Calculated properties

Within r2SCAN meta-GGA, BaRhZnGa2 (space group P4/mmm) is found to have a number of 5p electrons per barium atom in filled states of 5.9, a centroid of the occupied Ba 5p PDOS (E_F = 0) of -14.00 eV, a number of 4d electrons per rhodium atom in filled states of 8.5, a centroid of the occupied Rh 4d PDOS (E_F = 0) of -3.26 eV, a number of 3d electrons per zinc atom in filled states of 10 and a centroid of the occupied Zn 3d PDOS (E_F = 0) of -7.39 eV.
LaSc₅Ir₄ (space group P4/mmm) was studied in r2SCAN meta-GGA, where its number of 5d electrons per iridium atom in filled states equals 8.1 and its centroid of the occupied Ir 5d PDOS (E_F = 0) equals -3.21 eV.
Within r2SCAN meta-GGA, Sc6Si2Se3S (space group C2/m) is found to have a number of 3d electrons per scandium atom in filled states of 1.9, a centroid of the occupied Sc 3d PDOS (E_F = 0) of -2.97 eV, a number of 3p electrons per silicon atom in filled states of 3.4, a centroid of the occupied Si 3p PDOS (E_F = 0) of -2.12 eV, a number of 4p electrons per selenium atom in filled states of 4.8 and a centroid of the occupied Se 4p PDOS (E_F = 0) of -4.63 eV.
Within r2SCAN+rVV10, Cs₂PoSe (space group Pnma) is found to have a number of 5p electrons per cesium atom in filled states of 6.0, a centre of gravity of the occupied Cs 5p states with respect to the top of the valence band of -8.81 eV, a number of 6p electrons per polonium atom in filled states of 4.5, a centre of gravity of the occupied Po 6p states with respect to the top of the valence band of -1.30 eV, a number of 4p electrons per selenium atom in filled states of 5.0 and a centre of gravity of the occupied Se 4p states with respect to the top of the valence band of -1.61 eV.
Within r2SCAN meta-GGA, La₆RuPdPt₂ (space group R3) is found to have a number of 4d electrons per palladium atom in filled states of 9.2, a centroid of the occupied Pd 4d PDOS (E_F = 0) of -3.45 eV, a number of 5d electrons per platinum atom in filled states of 8.9 and a centroid of the occupied Pt 5d PDOS (E_F = 0) of -3.83 eV.
Within r2SCAN meta-GGA, Zr2AgGa2 (space group C2/m) is found to have a number of 4d electrons per zirconium atom in filled states of 3.0, a centroid of the occupied Zr 4d PDOS (E_F = 0) of -1.62 eV, a number of 4d electrons per silver atom in filled states of 9.6, a centroid of the occupied Ag 4d PDOS (E_F = 0) of -5.52 eV, a number of 4s electrons per gallium atom in filled states of 1.1 and a centroid of the occupied Ga 4s PDOS (E_F = 0) of -6.80 eV.
La5V3O7S6 (space group Pmmn) was studied in r2SCAN meta-GGA, where its number of 2p electrons per oxygen atom in filled states equals 4.7, its centroid of the occupied O 2p PDOS (E_F = 0) equals -4.52 eV, its number of 3p electrons per sulfur atom in filled states equals 4.7 and its centroid of the occupied S 3p PDOS (E_F = 0) equals -3.38 eV.
Within r2SCAN+rVV10, C₁₉H₁₁BrN₂O₃ (space group P1̄) is found to have a number of 2p electrons per nitrogen atom in filled states of 3.8, a centre of gravity of the occupied N 2p states with respect to the top of the valence band of -4.55 eV, a number of 4p electrons per bromine atom in filled states of 5.1 and a centre of gravity of the occupied Br 4p states with respect to the top of the valence band of -2.63 eV.
Yb3Ni6Si2 (space group Im-3m) was studied in r2SCAN meta-GGA, where its number of 3p electrons per silicon atom in filled states equals 3.0 and its centroid of the occupied Si 3p PDOS (E_F = 0) equals -3.91 eV.
Within r2SCAN meta-GGA, BaIn₆Sn (space group P4/mmm) is found to have a number of 5s electrons per tin atom in filled states of 1.4, a centroid of the occupied Sn 5s PDOS (E_F = 0) of -7.36 eV, a number of 5p electrons per tin atom in filled states of 2.6 and a centroid of the occupied Sn 5p PDOS (E_F = 0) of -3.37 eV.
Within r2SCAN meta-GGA, Cu₅Ag₄ (space group I4/mmm) is found to have a number of 3d electrons per copper atom in filled states of 9.8, a centroid of the occupied Cu 3d PDOS (E_F = 0) of -2.91 eV, a number of 4d electrons per silver atom in filled states of 9.9 and a centroid of the occupied Ag 4d PDOS (E_F = 0) of -4.86 eV.
Li₂MnCr₂Ti₂(PO₄)₆ (space group P1̄) was studied in r2SCAN+U, where its number of 3d electrons per manganese atom in filled states equals 5.1, its centre of gravity of the occupied Mn 3d states with respect to the top of the valence band equals -2.16 eV, its number of 3d electrons per chromium atom in filled states equals 4.0, its centre of gravity of the occupied Cr 3d states with respect to the top of the valence band equals -2.26 eV, its number of 3d electrons per titanium atom in filled states equals 1.9 and its centre of gravity of the occupied Ti 3d states with respect to the top of the valence band equals -4.65 eV.
Within r2SCAN meta-GGA, TaNb₄W₃ (space group Pmna) is found to have a number of 5d electrons per tantalum atom in filled states of 4.0, a centroid of the occupied Ta 5d PDOS (E_F = 0) of -1.88 eV, a number of 4d electrons per niobium atom in filled states of 4.3, a centroid of the occupied Nb 4d PDOS (E_F = 0) of -1.90 eV, a number of 5d electrons per tungsten atom in filled states of 4.9 and a centroid of the occupied W 5d PDOS (E_F = 0) of -2.07 eV.
Within r2SCAN+rVV10, Rb₂NiPt₂S₄ (space group Fmmm) is found to have a number of 3p electrons per sulfur atom in filled states of 4.7 and a centre of gravity of the occupied S 3p states with respect to the top of the valence band of -3.93 eV.
Within r2SCAN meta-GGA, HfNbCu (space group P4/nmm) is found to have a number of 5d electrons per hafnium atom in filled states of 3.1, a centroid of the occupied Hf 5d PDOS (E_F = 0) of -2.04 eV, a number of 4d electrons per niobium atom in filled states of 4.4, a centroid of the occupied Nb 4d PDOS (E_F = 0) of -1.64 eV, a number of 3d electrons per copper atom in filled states of 9.7 and a centroid of the occupied Cu 3d PDOS (E_F = 0) of -3.43 eV.
SiAs₂Te₄ (space group R3̄m) was studied in r2SCAN+rVV10, where its number of 5s electrons per tellurium atom in filled states equals 1.8, its centroid of the occupied Te 5s PDOS (E_F = 0) equals -11.75 eV, its number of 5p electrons per tellurium atom in filled states equals 4.1 and its centroid of the occupied Te 5p PDOS (E_F = 0) equals -3.47 eV.